Formula & System & Functional & Remark & Shortest distance from the molecule's N to the surface's Ti [Å] & Elongation of the molecule's most stretched Si-N bond on adsorption [%] & Net Bader charge of the adsorbed molecule [e] \\
\hline
amorphous TiO$_2$ surface bearing 4.1 OH groups per nm² & bis(dimethylamino)dimethylsilane adsorbed, 1.46 nm² cell & r2SCAN+rVV10 & one patch of a glass that a learned potential made & 2.36 & 4 & 0.26 \\